Computed values

- elemental silicon in Fd-3m, pure shear stress on the (001) plane in the [110] direction: GGA-PBEsol Cauchy shear stress at 21% shear strain 12.3 GPa, Cauchy shear stress at 24.5% shear strain 12.9 GPa, Cauchy shear stress at 26.2% shear strain 12.7 GPa, Cauchy shear stress at 28% shear strain 12.3 GPa
- aluminium nitride in P63mc, ordered alloy with Ga substituting for 1 of 6 Al atoms, WZ structure, P31m Al5GaN6 cell, charge state q = 0, (10-10)[-12-10] shear loading, other σ_ij = 0: GGA-PBEsol Cauchy shear stress at 21% shear strain 17.3 GPa, Cauchy shear stress at 22.9% shear strain 17.4 GPa, Cauchy shear stress at 24.5% shear strain 17.4 GPa, Cauchy shear stress at 26.2% shear strain 16.9 GPa, Cauchy shear stress at 28% shear strain 15.9 GPa
- gallium monoarsenide in F-43m, pure shear stress on the (110) plane in the [1-10] direction: GGA-PBEsol Cauchy shear stress at 1.4% shear strain 0.42 GPa, Cauchy shear stress at 3.5% shear strain 1.05 GPa, Cauchy shear stress at 7% shear strain 2.06 GPa, Cauchy shear stress at 10.5% shear strain 3.00 GPa, Cauchy shear stress at 14% shear strain 3.84 GPa, Cauchy shear stress at 17.5% shear strain 4.58 GPa
- gallium mononitride in P63mc, ordered alloy with Sc substituting for 1 of 2 Ga atoms, B4 (wurtzite) lattice, electrically neutral P3m1 cell of GaScN2, layered ordering with all-Sc (0001) planes, [-12-10] shear deformation on (10-10), all other stresses held at zero: r²SCAN Cauchy shear stress at 21% shear strain 8.10 GPa, Cauchy shear stress at 24.5% shear strain 7.18 GPa
- indium monophosphide in F-43m, pure shear stress on the (110) plane in the [1-10] direction: r²SCAN Cauchy shear stress at 1.4% shear strain 0.31 GPa, Cauchy shear stress at 3.5% shear strain 0.77 GPa, Cauchy shear stress at 7% shear strain 1.52 GPa, Cauchy shear stress at 10.5% shear strain 2.23 GPa, Cauchy shear stress at 14% shear strain 2.87 GPa, Cauchy shear stress at 17.5% shear strain 3.44 GPa